Calculated properties

* a-InGaZnO4 obtained at a quenching rate of 270 K ps⁻¹, O atom (bonded to 1 In and 3 Zn; 3.60 Å from the defect) at an O vacancy holding one H (charge -1; as H on metal; the missing O was bonded to 1 In and 2 Ga; nearest metals Ga at 1.7 Å, Ga at 1.8 Å, In at 2.5 Å, Ga at 3.4 Å and Zn at 3.4 Å): HSE06 on r²SCAN geometries (remark: such values missed their lab check; a learned potential made the glass; metals trap two of the electrons, and in HSE06 such forms are almost never as stable as charge +1; includes a lasting rearrangement of the glass; the sign means little, as η is near 1) C_Q(¹⁷O) -1.38 MHz